Calculated properties

Si$_{2}$CGe (R3m) by PBEsol → density of states N(E) averaged over approximately E$_{F}$ ± 0.4 eV 0.206 states/eV per atom
Mo$_{2}$W$_{2}$S$_{3}$Te$_{5}$ (Pm) by rev-vdW-DF2 → cell length a 5.861 Å, cell parameter along the b axis 3.388 Å, lattice constant c 13.58 Å
NbHf$_{3}$N$_{4}$ (Pm$\bar{3}$m) by LDA → density of states N(E) averaged over approximately E$_{F}$ ± 0.4 eV 0.395 states/eV per atom
β-ZrBaP$_{2}$O$_{8}$, silicon-on-phosphorus substitution (SiP), 1 in 6 by PBE → net spin magnetisation per cell 0.998 μ_B, largest local spin magnetic moment μ$_{spin}$ 0.398 μ_B